DFT results

formula & symmetry & system & functional & remark & result \\
\hline
B1 PbSe & - & point defect Sn_Se & DD-RSH-CAM & a further charge may be stable; a charge may not be stable; this method missed its lab check & max. stable charge state q 4 e \\
wurtzite BeO & - & point defect Taᵢ & DD-RSH-CAM & a lower state may be missing; this method missed its lab check & max. stable charge state q 5 e; lowest stable charge state -5 e \\
2H-MoTe₂ & P6₃/mmc, hexagonal & point defect Hᵢ & HSE06 & - & max. stable charge state q 1 e; lowest stable charge state 0.00 e \\
zinc-blende BP & F4̄3m, cubic & point defect Ca_B & HSE06 & not checked against measurements & max. stable charge state q 1 e; lowest stable charge state -1 e \\
tetragonal BaTiO₃ & - & point defect Gd_Ba & HSE06 & the perfect host is probably unstable at 0 K; a further charge may be stable; this method missed its lab check & max. stable charge state q 1 e; lowest stable charge state 0.00 e \\
Al4Sb3As & P-43m & interstitial Ta, an ordered alloy & DD-RSH-CAM & a lower state may be missing; this method missed its lab check & max. stable charge state q 2 e; lowest stable charge state 0.00 e \\
ordered inverse spinel Zn₂SnO₄ & P4₁22, tetragonal & point defect Sc_Sn & DD-RSH-CAM & this method missed its lab check & max. stable charge state q 1 e; lowest stable charge state -1 e \\
monoclinic As₂Se₃ & - & point defect C_Se, on the 4e site with 2 As neighbours at a mean 2.41 Å & HSE06 & a lower state may be missing; a charge may not be stable; a further charge may be stable & max. stable charge state q 2 e \\
antimonselite (Sb₂Se₃) & - & point defect I_Se, on the 4c site with 3 Sb neighbours at a mean 2.76 Å & r²SCAN+rVV10 with HSE06 band edges & a lower state may be missing; this method missed its lab check & max. stable charge state q 1 e; lowest stable charge state -1 e \\
stibnite Sb₂S₃ & Pnma, orthorhombic & point defect Pb_Sb, on the 4c site with 6 S neighbours at a mean 2.84 Å & DD-RSH-CAM & this method missed its lab check & max. stable charge state q 1 e; lowest stable charge state -1 e \\
rutile MgF₂ & P4₂/mnm, tetragonal & point defect Rh_Mg & HSE06 & a further charge may be stable; the carriers may be the host's own; a charge may not be stable & max. stable charge state q 2 e \\
cubic ordered In₀.₂₅Al₀.₇₅As & P4̄3m, cubic & point defect Cl_As, an ordered alloy & r²SCAN with HSE06 band edges & - & max. stable charge state q 2 e; lowest stable charge state 0.00 e \\
tetragonal ordered Mg₀.₅Zn₀.₅Se & P4̄m2, tetragonal & point defect Sr_Zn, an ordered alloy & r²SCAN+rVV10 with HSE06 band edges & a charge may not be stable & max. stable charge state q 1 e; lowest stable charge state 0.00 e \\
cubic GaP & - & point defect Liᵢ & DD-RSH-CAM & a lower state may be missing; this method missed its lab check & max. stable charge state q 1 e; lowest stable charge state 0.00 e \\
ordered Hf₀.₅Zr₀.₅O₂ & P1̄, triclinic & point defect Pt_Hf, an ordered alloy & r²SCAN with HSE06 band edges & the carriers may be the host's own; a charge may not be stable & max. stable charge state q 2 e \\
wurtzite CdSe & P6₃mc, hexagonal & point defect Agᵢ & HSE06 & a lower state may be missing; this method missed its lab check & max. stable charge state q 1 e; lowest stable charge state 0.00 e \\
rhombohedral perovskite LaAlO₃ & - & point defect Ti_Al & r²SCAN with HSE06 band edges & a further charge may be stable; this method missed its lab check & max. stable charge state q 1 e \\
cubic ordered Ga₀.₂₅Al₀.₇₅P & P4̄3m, cubic & point defect Zr_Al, an ordered alloy & HSE06 & a further charge may be stable; this method missed its lab check & max. stable charge state q 1 e; lowest stable charge state 0.00 e \\
ferroelectric LiNbO₃ & R3c, rhombohedral & point defect Kᵢ & r²SCAN with HSE06 band edges & a lower state may be missing; the guest may have taken a host atom's site; a further charge may be stable & max. stable charge state q 1 e \\
rhombohedral Bi₃SbTe₆ & R3̄m, rhombohedral & point defect Liᵢ, an ordered alloy & DD-RSH-CAM & a lower state may be missing; this method missed its lab check & max. stable charge state q 1 e; lowest stable charge state 0.00 e \\
zircon (ZrSiO₄) & - & point defect Bi_Si & DD-RSH-CAM & this method missed its lab check & max. stable charge state q 1 e; lowest stable charge state -1 e \\
MgAl2O4 spinel & Fd-3m & Y on Al's site & DD-RSH-CAM & a further charge may be stable & max. stable charge state q 1 e; lowest stable charge state -1 e \\
triclinic ordered GeSe₀.₇₅S₀.₂₅ & P1̄, triclinic & point defect Sn_Se, an ordered alloy, on the 2i site with 3 Ge neighbours at a mean 2.57 Å & r²SCAN+rVV10 with HSE06 band edges & a further charge may be stable; a charge may not be stable & max. stable charge state q 4 e \\
C-type Sc₂O₃ & - & point defect Ptᵢ & DD-RSH-CAM & a further charge may be stable; a lower state may be missing; this method missed its lab check & max. stable charge state q 4 e \\